DFT results

According to r²SCAN+rVV10, Ca10O25V6 (#174) has an average volume per atom of 14 A^3/atom.